Relaxed structures from a DFT study of Ta on Si's site at the C core of the 90° Shockley partial in SiC (F-43m)

They can include metastable forms and reference structures, such as a clean host or a free molecule. Learned potentials proposed many of the starting structures, and made any amorphous part.

The defect in the dipole's cell (C288Si287Ta, net moment 1 μB), relaxed in r2SCAN:
576
Lattice="15.0888 -15.1411 0.0158 16.9147 15.1411 -0.0209 0 0 12.3218" pbc="T T T"
C 8.447 -7.861 0.011
Si 15.611 -7.252 0.005
C 15.646 -5.362 0.006
C 20.922 -5.395 0.006
Si 22.693 -4.807 0.021
Si 6.599 -4.688 0.009
Si 17.433 -4.736 0.005
C 22.741 -2.929 0.02
C 27.825 -2.901 0.013
C 6.522 -2.799 0.005
C 12.196 -2.819 0
C 17.54 -2.847 0.003
Si 2.87 -2.194 0.01
Si 14.035 -2.195 0.004
C 2.61 -0.307 0.032
C 14.296 -0.313 0.005
Si 0.806 0.323 0.005
Si 6.049 0.361 0.017
C 16.284 2.212 0
C 27.273 2.185 -0.001
Si 18.088 2.841 -0.003
Si 23.566 2.79 0.043
Si 12.827 2.897 0.001
C 18.158 4.733 0.001
C 23.556 4.713 0.009
C 12.869 4.763 0.006
Si 14.631 5.378 0.003
Si 19.955 5.354 0.004
Si 25.362 5.359 -0.004
C 9.339 7.236 -0.002
C 14.636 7.256 0.006
C 19.969 7.254 0.001
Si 11.103 7.848 0.019
Si 16.4 7.889 0
Si 21.756 7.895 0.002
C 11.076 9.711 0.045
C 16.36 9.776 -0.004
C 21.729 9.795 -0.006
Si 12.817 10.361 0.007
Si 18.125 10.41 -0.008
C 18.025 12.3 -0.015
Si 14.455 12.914 -0.015
Si 24.508 -2.378 0.131
Si 10.915 0.5 0.139
C 25.03 -0.589 0.415
Si 8.814 0.504 1.166
C 26.531 -0.476 1.331
C 9.41 -2.727 1.448
C 13.053 -12.928 1.544
Si 14.816 -12.292 1.549
C 14.74 -10.403 1.547
C 20.031 -10.371 1.53
Si 11.154 -9.768 1.548
Si 16.508 -9.772 1.547
C 11.143 -7.861 1.545
C 16.491 -7.886 1.545
C 21.774 -7.89 1.539
Si 18.261 -7.256 1.545
Si 12.939 -7.24 1.547
C 18.288 -5.377 1.545
C 7.55 -5.287 1.545
C 12.971 -5.342 1.547
Si 20.062 -4.768 1.548
Si 9.369 -4.652 1.507
Si 14.775 -4.725 1.547
C 20.142 -2.892 1.544
C 14.881 -2.834 1.549
Si 16.698 -2.204 1.541
Si 11.339 -2.148 1.527
C 22.194 -0.454 1.513
C 16.94 -0.318 1.528
Si 18.77 0.306 1.501
Si 30.165 0.319 1.512
C 3.26 2.228 1.533
C 13.651 2.22 1.542
C 18.974 2.197 1.529
C 8.45 2.317 1.466
Si 15.43 2.85 1.541
Si 20.814 2.797 1.53
Si 26.317 2.821 1.54
Si 4.982 2.901 1.516
Si 10.202 2.944 1.525
C 15.498 4.737 1.542
C 20.857 4.708 1.541
C 26.28 4.731 1.533
C 10.221 4.792 1.539
Si 6.697 5.396 1.508
Si 11.991 5.378 1.544
Si 17.278 5.368 1.54
C 17.292 7.26 1.54
C 22.67 7.264 1.545
Si 13.746 7.874 1.546
Si 19.072 7.891 1.539
C 13.709 9.752 1.547
C 19.039 9.788 1.534
Si 15.458 10.397 1.535
Si 20.819 10.434 1.533
C 15.362 12.285 1.523
Si 17.102 12.932 1.523
C 16.878 14.824 1.518
Si 23.544 -7.302 1.552
Si 7.547 -7.217 1.555
C 23.535 -5.456 1.562
Si 25.281 -4.845 1.625
C 3.821 -2.811 1.554
Si 21.918 -2.31 1.566
Si 26.933 -2.325 1.562
Si 5.607 -2.142 1.567
C 5.333 -0.256 1.613
C 11.758 -0.298 1.59
Si 3.478 0.343 1.563
Si 13.502 0.329 1.56
C 24.479 2.298 1.617
Si 22.66 5.344 1.555
C 11.989 7.24 1.555
C 25.237 -2.998 1.71
Ta 24.158 0.267 1.99
C 9.093 -0.275 2.894
Si 8.601 -2.1 3.021
C 29.269 -0.33 3.013
Si 21.364 0.234 3.04
Si 27.396 0.281 2.983
Si 7.579 2.944 3.015
C 7.581 4.797 3.043
C 15.714 -12.926 3.088
Si 17.465 -12.287 3.092
C 12.057 -10.411 3.087
C 17.395 -10.404 3.087
Si 13.84 -9.776 3.087
Si 19.15 -9.765 3.081
C 8.447 -7.864 3.095
C 13.826 -7.882 3.086
C 19.13 -7.895 3.084
Si 15.61 -7.255 3.086
Si 20.893 -7.284 3.082
Si 10.243 -7.216 3.082
C 15.645 -5.366 3.085
C 20.897 -5.43 3.089
C 10.259 -5.292 3.07
Si 22.663 -4.861 3.1
Si 12.083 -4.697 3.086
Si 17.43 -4.739 3.085
Si 6.651 -4.631 3.092
C 22.657 -3.041 3.111
C 17.532 -2.851 3.082
C 27.837 -2.899 3.098
C 12.165 -2.801 3.096
C 6.644 -2.665 3.091
Si 2.862 -2.197 3.087
Si 14.025 -2.189 3.091
Si 19.323 -2.233 3.079
C 2.619 -0.306 3.086
C 14.298 -0.307 3.112
C 19.55 -0.342 3.057
Si 0.818 0.324 3.069
Si 10.866 0.347 3.092
Si 16.107 0.323 3.086
C 21.695 2.143 3.086
C 11.017 2.236 3.06
C 16.291 2.211 3.078
C 27.251 2.181 3.058
C 5.822 2.349 3.068
Si 18.095 2.839 3.072
Si 29.042 2.83 3.06
Si 12.793 2.853 3.076
C 12.849 4.734 3.083
C 18.164 4.734 3.077
C 23.555 4.719 3.126
Si 9.344 5.394 3.074
Si 14.62 5.362 3.082
Si 19.962 5.356 3.079
Si 25.367 5.357 3.082
C 9.338 7.246 3.083
C 14.629 7.245 3.084
C 19.979 7.264 3.078
Si 11.106 7.842 3.1
Si 16.396 7.883 3.079
Si 21.772 7.912 3.082
C 11.088 9.693 3.125
C 16.357 9.771 3.075
C 21.761 9.834 3.073
Si 12.82 10.358 3.092
Si 18.121 10.407 3.072
C 18.02 12.297 3.063
Si 14.455 12.919 3.054
Si 6.013 0.5 3.215
Si 23.557 2.815 3.173
Si 24.332 -2.356 3.304
C 23.737 -0.6 3.964
Si 8.106 0.509 4.251
C 22.223 -0.524 4.49
C 8.439 2.318 4.55
C 13.041 -12.934 4.622
Si 14.811 -12.298 4.628
C 14.736 -10.408 4.628
C 20.03 -10.367 4.631
Si 11.153 -9.774 4.627
Si 16.505 -9.775 4.627
C 11.141 -7.867 4.621
C 16.487 -7.89 4.627
C 21.778 -7.888 4.623
Si 18.257 -7.26 4.624
Si 23.547 -7.293 4.64
Si 7.544 -7.221 4.636
Si 12.937 -7.245 4.624
C 18.281 -5.384 4.626
C 23.545 -5.441 4.649
C 7.548 -5.293 4.632
C 12.971 -5.349 4.622
Si 20.052 -4.779 4.627
Si 9.364 -4.657 4.622
Si 14.775 -4.729 4.624
C 20.114 -2.91 4.63
C 3.803 -2.83 4.622
C 14.883 -2.841 4.625
C 9.402 -2.73 4.62
Si 21.878 -2.352 4.635
Si 26.955 -2.281 4.633
Si 16.696 -2.207 4.622
Si 5.572 -2.143 4.628
C 26.716 -0.387 4.552
C 16.938 -0.321 4.621
Si 3.416 0.335 4.645
Si 13.438 0.34 4.648
Si 18.742 0.309 4.604
Si 30.152 0.313 4.572
C 3.253 2.228 4.621
C 13.64 2.221 4.621
C 18.96 2.201 4.613
Si 15.427 2.846 4.617
Si 20.791 2.809 4.617
Si 26.342 2.812 4.634
Si 4.979 2.907 4.62
Si 10.196 2.898 4.599
C 15.496 4.734 4.621
C 20.847 4.716 4.622
C 26.282 4.718 4.617
C 10.217 4.763 4.609
Si 6.699 5.394 4.595
Si 11.985 5.367 4.626
Si 17.278 5.364 4.618
Si 22.648 5.356 4.648
C 11.987 7.232 4.637
C 17.29 7.255 4.618
C 22.664 7.27 4.629
Si 13.747 7.866 4.626
Si 19.07 7.886 4.618
C 13.713 9.742 4.625
C 19.035 9.781 4.611
Si 15.459 10.397 4.614
Si 20.812 10.425 4.612
C 15.363 12.288 4.599
Si 17.105 12.932 4.6
C 16.885 14.825 4.583
Si 25.303 -4.842 4.685
C 25.288 -2.999 4.743
Si 11.296 -2.151 4.651
C 5.16 -0.282 4.681
C 11.577 -0.268 4.695
C 24.563 2.138 4.726
Si 24.971 0.231 5.01
C 7.823 -0.284 5.962
C 10.271 -5.324 6.15
Si 8.318 -2.135 6.093
C 19.604 -0.343 6.119
C 29.358 -0.338 6.125
Si 21.465 0.24 6.076
Si 27.564 0.262 6.085
C 21.685 2.147 6.141
C 5.874 2.254 6.145
Si 7.589 2.931 6.102
C 7.58 4.785 6.128
Si 9.346 5.381 6.149
C 18.026 12.299 6.144
Si 14.468 12.908 6.143
C 15.71 -12.926 6.17
Si 17.459 -12.285 6.172
C 12.055 -10.412 6.169
C 17.396 -10.399 6.168
Si 13.838 -9.776 6.169
Si 19.149 -9.746 6.163
C 8.442 -7.876 6.174
C 13.823 -7.882 6.167
C 19.137 -7.873 6.164
Si 15.608 -7.255 6.167
Si 20.907 -7.261 6.163
Si 10.241 -7.235 6.163
C 15.642 -5.365 6.167
C 20.927 -5.389 6.169
Si 22.702 -4.796 6.186
Si 6.598 -4.689 6.171
Si 12.09 -4.713 6.162
Si 17.428 -4.738 6.166
C 22.754 -2.912 6.191
C 27.845 -2.918 6.17
C 6.521 -2.8 6.166
C 12.194 -2.822 6.162
C 17.528 -2.849 6.166
Si 2.87 -2.194 6.17
Si 14.032 -2.197 6.164
Si 19.322 -2.228 6.16
C 2.613 -0.308 6.192
C 14.294 -0.314 6.165
Si 0.809 0.322 6.164
Si 16.094 0.321 6.154
Si 6.048 0.361 6.178
C 16.283 2.21 6.159
C 27.268 2.158 6.162
C 11.074 2.344 6.154
Si 18.087 2.84 6.154
Si 23.536 2.753 6.218
Si 29.045 2.833 6.153
Si 12.827 2.896 6.161
C 18.157 4.732 6.16
C 23.549 4.684 6.182
C 12.87 4.761 6.166
Si 25.351 5.336 6.161
Si 14.632 5.376 6.163
Si 19.953 5.352 6.163
C 9.342 7.233 6.159
C 14.637 7.255 6.166
C 19.967 7.253 6.16
Si 11.106 7.843 6.181
Si 16.4 7.887 6.159
Si 21.754 7.894 6.166
C 11.084 9.703 6.208
C 16.361 9.775 6.155
C 21.728 9.795 6.156
Si 12.825 10.352 6.166
Si 18.125 10.409 6.152
Si 24.523 -2.321 6.32
Si 10.915 0.499 6.299
C 25.082 -0.5 6.807
Si 8.814 0.504 7.326
C 26.601 -0.493 7.491
C 9.409 -2.73 7.609
C 8.45 2.316 7.627
C 13.054 -12.933 7.704
Si 14.816 -12.294 7.709
C 14.739 -10.405 7.708
C 20.032 -10.37 7.691
Si 11.132 -9.799 7.71
Si 16.507 -9.772 7.708
C 11.13 -7.882 7.706
C 16.491 -7.886 7.706
C 21.777 -7.888 7.7
Si 12.93 -7.251 7.708
Si 18.262 -7.254 7.705
Si 23.548 -7.302 7.712
Si 7.544 -7.225 7.716
C 23.543 -5.455 7.721
C 12.965 -5.351 7.708
C 18.29 -5.373 7.705
C 7.548 -5.292 7.706
Si 20.065 -4.759 7.708
Si 9.366 -4.657 7.668
Si 14.77 -4.729 7.708
C 20.145 -2.875 7.703
C 3.82 -2.81 7.715
C 14.875 -2.837 7.711
Si 21.92 -2.282 7.716
Si 26.965 -2.333 7.718
Si 16.691 -2.206 7.705
Si 5.606 -2.142 7.728
Si 11.338 -2.15 7.688
C 22.159 -0.39 7.659
C 16.928 -0.319 7.695
Si 3.477 0.343 7.725
Si 13.502 0.328 7.721
Si 18.748 0.308 7.67
Si 30.176 0.314 7.67
C 3.26 2.228 7.694
C 13.652 2.219 7.702
C 18.961 2.197 7.693
Si 26.268 2.731 7.707
Si 15.43 2.849 7.703
Si 20.795 2.802 7.696
Si 4.983 2.901 7.677
Si 10.202 2.943 7.686
C 15.498 4.736 7.703
C 20.848 4.709 7.702
C 26.244 4.671 7.695
C 10.222 4.79 7.7
Si 22.654 5.333 7.722
Si 6.698 5.397 7.669
Si 11.992 5.375 7.705
Si 17.278 5.367 7.702
C 11.992 7.235 7.716
C 17.291 7.259 7.701
C 22.667 7.257 7.706
Si 13.748 7.871 7.708
Si 19.071 7.891 7.7
C 13.713 9.748 7.709
C 19.038 9.788 7.696
Si 15.461 10.395 7.697
Si 20.817 10.435 7.694
C 15.368 12.281 7.685
Si 17.106 12.931 7.684
C 16.886 14.822 7.678
Si 25.292 -4.845 7.781
C 5.332 -0.256 7.774
C 11.758 -0.299 7.751
C 24.38 2.109 7.806
C 25.264 -3.002 7.865
Si 23.906 0.228 8.027
C 9.092 -0.276 9.054
Si 27.419 0.272 9.114
C 15.714 -12.926 9.249
C 12.053 -10.416 9.247
C 17.396 -10.404 9.247
Si 13.837 -9.779 9.247
Si 19.151 -9.763 9.242
C 13.825 -7.884 9.246
C 19.132 -7.892 9.244
Si 15.609 -7.255 9.246
Si 20.895 -7.28 9.241
Si 10.237 -7.224 9.242
C 15.645 -5.366 9.246
C 20.902 -5.424 9.247
C 10.256 -5.297 9.23
Si 12.081 -4.701 9.248
Si 17.431 -4.737 9.245
C 22.672 -3.031 9.249
C 17.533 -2.85 9.244
Si 2.862 -2.196 9.25
Si 19.323 -2.228 9.241
Si 8.6 -2.101 9.181
C 2.618 -0.306 9.249
C 19.545 -0.339 9.223
C 29.285 -0.333 9.17
Si 0.817 0.323 9.233
Si 21.341 0.262 9.192
C 11.018 2.236 9.221
C 16.289 2.212 9.242
C 27.249 2.171 9.217
C 5.823 2.349 9.229
Si 18.092 2.839 9.239
Si 29.036 2.826 9.217
Si 7.579 2.944 9.175
Si 12.793 2.853 9.238
C 12.849 4.733 9.245
C 18.162 4.735 9.24
C 7.581 4.797 9.203
Si 25.353 5.337 9.241
Si 9.344 5.393 9.234
Si 14.621 5.362 9.244
Si 19.959 5.357 9.243
C 9.34 7.244 9.243
C 14.629 7.245 9.247
C 19.978 7.265 9.239
Si 16.396 7.883 9.242
Si 21.77 7.912 9.241
C 16.357 9.771 9.239
C 21.76 9.835 9.233
Si 18.121 10.407 9.234
C 18.02 12.297 9.226
Si 14.462 12.918 9.217
Si 17.465 -12.287 9.253
C 8.442 -7.876 9.253
Si 22.668 -4.856 9.252
Si 6.65 -4.631 9.252
C 27.847 -2.904 9.265
C 12.164 -2.803 9.258
C 6.643 -2.665 9.251
Si 14.023 -2.19 9.254
C 14.296 -0.307 9.276
Si 10.866 0.347 9.253
Si 16.104 0.323 9.253
C 21.662 2.154 9.259
Si 23.532 2.767 9.332
C 23.547 4.69 9.281
Si 11.109 7.838 9.26
C 11.093 9.687 9.283
Si 12.825 10.356 9.255
Si 24.354 -2.363 9.409
Si 6.012 0.5 9.376
C 23.84 -0.527 9.856
Si 8.106 0.509 10.411
C 22.314 -0.514 10.571
C 26.742 -0.366 10.69
Si 30.144 0.313 10.735
C 8.439 2.318 10.71
C 16.88 14.826 10.748
C 13.04 -12.933 10.78
Si 14.81 -12.298 10.787
C 14.737 -10.407 10.787
C 20.029 -10.368 10.791
Si 11.155 -9.771 10.787
Si 16.506 -9.774 10.787
C 11.143 -7.864 10.782
C 16.489 -7.888 10.786
C 21.777 -7.888 10.782
Si 18.259 -7.258 10.784
Si 23.546 -7.294 10.798
Si 7.544 -7.22 10.793
Si 12.938 -7.243 10.785
C 18.286 -5.379 10.786
C 23.542 -5.443 10.804
C 7.548 -5.292 10.791
C 12.973 -5.348 10.783
Si 20.059 -4.774 10.785
Si 25.3 -4.845 10.832
Si 9.364 -4.656 10.782
Si 14.777 -4.728 10.786
C 20.133 -2.899 10.783
C 3.803 -2.829 10.783
C 14.886 -2.84 10.786
C 9.402 -2.73 10.78
Si 21.904 -2.342 10.772
Si 26.948 -2.269 10.787
Si 11.295 -2.151 10.812
Si 16.7 -2.205 10.785
Si 5.572 -2.143 10.788
C 5.16 -0.282 10.843
C 16.943 -0.319 10.787
Si 3.415 0.335 10.807
Si 13.437 0.34 10.811
Si 18.751 0.311 10.773
C 3.253 2.228 10.783
C 13.639 2.221 10.783
C 18.958 2.203 10.782
Si 15.427 2.847 10.781
Si 20.787 2.813 10.788
Si 26.345 2.822 10.785
Si 4.978 2.907 10.781
Si 10.196 2.898 10.76
C 15.496 4.735 10.783
C 20.846 4.719 10.788
C 26.284 4.725 10.776
C 10.217 4.763 10.77
Si 6.699 5.394 10.754
Si 11.985 5.367 10.787
Si 17.277 5.365 10.781
Si 22.649 5.356 10.799
C 11.987 7.232 10.799
C 17.29 7.256 10.781
C 22.664 7.272 10.784
Si 13.746 7.868 10.789
Si 19.07 7.887 10.78
C 13.711 9.745 10.792
C 19.035 9.781 10.774
Si 15.457 10.399 10.778
Si 20.812 10.425 10.773
C 15.361 12.29 10.767
Si 17.103 12.933 10.765
C 25.275 -3.001 10.873
C 11.576 -0.268 10.856
C 24.565 2.152 10.876
Si 24.982 0.267 11.034
C 7.824 -0.283 12.122
Si 21.555 0.238 12.235
Si 27.538 0.287 12.242
C 15.708 -12.925 12.33
Si 17.458 -12.286 12.333
C 12.062 -10.401 12.329
C 17.395 -10.399 12.329
Si 13.843 -9.771 12.329
Si 19.148 -9.747 12.324
C 13.827 -7.877 12.327
C 19.135 -7.875 12.325
Si 20.904 -7.265 12.323
Si 10.247 -7.225 12.323
C 10.274 -5.317 12.31
Si 12.093 -4.708 12.323
Si 19.34 -2.227 12.32
Si 8.318 -2.134 12.254
C 19.648 -0.343 12.271
C 29.335 -0.331 12.294
Si 16.097 0.323 12.316
C 21.718 2.149 12.305
C 5.874 2.255 12.305
C 11.073 2.345 12.315
Si 29.052 2.843 12.31
Si 7.589 2.931 12.263
C 7.579 4.785 12.289
Si 9.345 5.382 12.309
